{"compound": "MgIn2Se4", "space_group": "Fd-3m", "method": "r2SCAN+rVV10", "average Bader charge of Mg [e]": 1.65, "average Bader charge of In [e]": 1.29, "average Bader charge of Se [e]": -1.06}
{"compound": "SrNiF4", "space_group": "Cmcm", "method": "r2SCAN+U", "average Bader charge of Sr [e]": 1.76, "average Bader charge of Ni [e]": 1.48, "average Bader charge of F [e]": -0.81}
{"compound": "La2GaTe", "space_group": "P4/mmm", "method": "r2SCAN+rVV10", "average Bader charge of La [e]": 1.41, "average Bader charge of Ga [e]": -1.41, "average Bader charge of Te [e]": -1.41}
{"compound": "Ba2Pt4SnAs3", "space_group": "P-4m2", "method": "r2SCAN", "average Bader charge of Ba [e]": 1.31, "average Bader charge of Pt [e]": -0.75, "average Bader charge of Sn [e]": 0.62, "average Bader charge of As [e]": -0.08}
{"compound": "Nb3PoCl7", "space_group": "P63mc", "method": "r2SCAN+rVV10", "average Bader charge of Nb [e]": 1.52, "average Bader charge of Po [e]": -0.21, "average Bader charge of Cl [e]": -0.62}
{"compound": "Rb2NaEuF6", "space_group": "I4/m", "method": "r2SCAN", "average Bader charge of Rb [e]": 0.91, "average Bader charge of Na [e]": 0.90, "average Bader charge of Eu [e]": 2.24, "average Bader charge of F [e]": -0.83}
{"compound": "Ta12V", "space_group": "R-3m", "method": "r2SCAN", "average Bader charge of Ta [e]": -0.02, "average Bader charge of V [e]": 0.20}
{"compound": "Ag3Cd2Cl8", "space_group": "C2/m", "method": "r2SCAN+rVV10", "average Bader charge of Ag [e]": 0.71, "average Bader charge of Cd [e]": 1.22, "average Bader charge of Cl [e]": -0.57}
{"compound": "Ca3Be6(B3O10)(BO3)2F", "space_group": "P6_3/m", "method": "r2SCAN", "average Bader charge of Ca [e]": 1.64, "average Bader charge of Be [e]": 1.76, "average Bader charge of B [e]": 2.43, "average Bader charge of O [e]": -1.67, "average Bader charge of F [e]": -0.84}
{"compound": "Ti2NiPdCu2Ga2", "space_group": "P-4m2", "method": "r2SCAN", "average Bader charge of Ti [e]": 1.41, "average Bader charge of Ni [e]": -0.82, "average Bader charge of Pd [e]": -1.10, "average Bader charge of Cu [e]": -0.43, "average Bader charge of Ga [e]": -0.01}
{"compound": "CaLaCuGe", "space_group": "F-43m", "method": "r2SCAN", "average Bader charge of Ca [e]": 1.34, "average Bader charge of La [e]": 1.34, "average Bader charge of Cu [e]": -0.96, "average Bader charge of Ge [e]": -1.72}
{"compound": "BaPdCuAl", "space_group": "R3m", "method": "r2SCAN", "average Bader charge of Ba [e]": 1.22, "average Bader charge of Pd [e]": -1.70, "average Bader charge of Cu [e]": -0.74, "average Bader charge of Al [e]": 1.22}
{"compound": "Ca4ZnIn", "space_group": "C2/c", "method": "r2SCAN", "average Bader charge of Ca [e]": 1.21, "average Bader charge of Zn [e]": -1.89, "average Bader charge of In [e]": -2.94}
{"compound": "C16H12CuN8", "space_group": "C2/c", "method": "r2SCAN+rVV10", "average Bader charge of Cu [e]": 1.23, "average Bader charge of C [e]": 0.57, "average Bader charge of N [e]": -1.41, "average Bader charge of H [e]": 0.08}
{"compound": "TiRh", "space_group": "Cmmm", "method": "r2SCAN", "average Bader charge of Ti [e]": 1.43, "average Bader charge of Rh [e]": -1.43}
{"compound": "Eu(HF)(BF4)2F", "space_group": "P2_1/m", "method": "r2SCAN", "average Bader charge of Eu [e]": 2.42, "average Bader charge of B [e]": 2.53, "average Bader charge of H [e]": 0.77, "average Bader charge of F [e]": -0.82}
{"compound": "Li8HfO6", "space_group": "R-3", "method": "r2SCAN", "average Bader charge of Li [e]": 0.88, "average Bader charge of Hf [e]": 2.63, "average Bader charge of O [e]": -1.61}
{"compound": "CaY2Cu2AgIn3", "space_group": "Amm2", "method": "r2SCAN", "average Bader charge of Ca [e]": 1.35, "average Bader charge of Y [e]": 1.61, "average Bader charge of Cu [e]": -1.12, "average Bader charge of Ag [e]": -0.88, "average Bader charge of In [e]": -0.48}
{"compound": "Zr3Fe2In3", "space_group": "P-62m", "method": "r2SCAN", "average Bader charge of Zr [e]": 1.26, "average Bader charge of Fe [e]": -1.03, "average Bader charge of In [e]": -0.58}
{"compound": "Li2BaSiSe4", "space_group": "I-42m", "method": "r2SCAN+rVV10", "average Bader charge of Li [e]": 0.89, "average Bader charge of Ba [e]": 1.47, "average Bader charge of Si [e]": 2.28, "average Bader charge of Se [e]": -1.38}
{"compound": "Sr2Pt8As", "space_group": "Amm2", "method": "r2SCAN", "average Bader charge of Sr [e]": 1.47, "average Bader charge of Pt [e]": -0.40, "average Bader charge of As [e]": 0.25}
{"compound": "Ag4ZnGa5", "space_group": "C2/m", "method": "r2SCAN", "average Bader charge of Ag [e]": -0.18, "average Bader charge of Zn [e]": 0.20, "average Bader charge of Ga [e]": 0.11}
{"compound": "V2Ga", "space_group": "Cmcm", "method": "r2SCAN", "average Bader charge of V [e]": 0.41, "average Bader charge of Ga [e]": -0.82}
{"compound": "Sr2AcSbO6", "space_group": "P2_1/c", "method": "r2SCAN", "average Bader charge of Sr [e]": 1.61, "average Bader charge of Ac [e]": 2.24, "average Bader charge of Sb [e]": 3.02, "average Bader charge of O [e]": -1.41}